GaSc3, (10-10)-cut slab, about 11 Å thick, with Fe for the outermost Sc
functional: DFT-r2SCAN
magnetic moment: 0.8 μ_B/atom

Co4FeNi7 (001) (P-1), 6.0 Å film
functional: BEEF-vdW
magnetic moment: 1.2 μ_B/atom

MoSiV, (10-10)-cut slab, about 12 Å thick (on the ordered crystal's own axes), with Zr for the outermost V
functional: DFT-PBEsol
WF: 4.4 eV

KNaRu2O6 (C2/c), (001) surface, 3.4 Å film
functional: DFT-PBEsol
remark: not the ground state
maximum local spin moment: 0.000 μ_B